Simulation summary

At the level of a mean-field microkinetic model on rev-vdW-DF2 (worse than guessing on published processes), three-step thermal ALD of Ti₅Si₃ with Ti(C₆H₆)₂, Si₂Cl₆ and H₂ pulses, in that order, on Ti₅Si₃(0001) with mixed Si–Ti termination (doses: 10 Pa for 2 s then 100 Pa for 10 s then 100 Pa for 10 s, with 5 s purges) (remark: this model missed its lab check; growth from the precursor alone may be false; the model has no sink for the precursor's carbon, so any that stays limits growth; some by-products' volatility is assumed; saturation is unsure, as dense layers rebuild the surface; no growth of Ti5Si3; that may be false, as this functional puts deposition too far uphill) shows a net Si growth per cycle (200 °C) of 0.00 atoms/nm² and a net Ti growth per cycle (200 °C) of 0.00 atoms/nm².

According to a mean-field microkinetic model on optB88-vdW//rev-vdW-DF2 (worse than guessing on published processes), AB-type thermal TiSi₂ ALD with TiF₄ (A) and SiH₃CH₃ (B) on Si-terminated C49-TiSi₂(021) (lattice constants a < c < b) (doses: 10 Pa for 2 s then 100 Pa for 10 s, with 5 s purges) (remark: this model missed its lab check; some by-products' volatility is assumed; saturation is unsure, as dense layers rebuild the surface; no growth of TiSi2, with solid C favoured; that may be false, as this functional puts deposition too far uphill; not yet steady) has a net Si growth per cycle (300 °C) of 0.020 atoms/nm² and a net Ti growth per cycle (300 °C) of 0.00 atoms/nm².